Calculated properties

Calculations on hydrogenation of the surface acac ligand to Hacac* by HCOOH*, leaving HCOO*, on Ir(100) (Hacac: acetylacetone (enol), acac: acetylacetonate) with harmonic transition-state theory on RPBE//rev-vdW-DF2 (remark: the barrier may be too low, as DFT didn't follow the whole path) yield a log10 kb (s⁻¹ per site, unit coverages) at 300 °C of 4.7. Calculations on the reaction Rh(acac)(cod)* → Rh(cyclo[CH2CH2CHCHCH2CHCHCH])(acac)* + H* on Rh(211) (acac: acetylacetonate, cod: 1,5-cyclooctadiene) with harmonic transition-state theory on r2SCAN+rVV10//rev-vdW-DF2 (remark: the same calculation in rev-vdW-DF2 missed its lab check on barriers; an adsorbate's ring lies on the surface, and has nearly left its metal; the slab's lower magnetic state isn't used) yield a log10 kb (s⁻¹ per site, unit coverages) at 300 °C of 1.8. With harmonic transition-state theory on rev-vdW-DF2, we obtain for the reaction Ni(EtCp)2* → Ni(cyclo[C(CHCH3)CHCHCHCH])(EtCp)* + H* on Ni/Si-terminated NiSi(010) (axes b < a < c) (remark: this method missed its lab check on barriers; an adsorbate's ring lies on the surface, and has nearly left its metal) a log10 kb (s⁻¹ per site, unit coverages) at 300 °C of -4.9.